First-principles data

- BaInP in No. 156: RPA@r²SCAN formation energy -0.8 eV per atom
- AlGaO₂ in No. 9: RPA@r²SCAN formation energy -2.3 eV per atom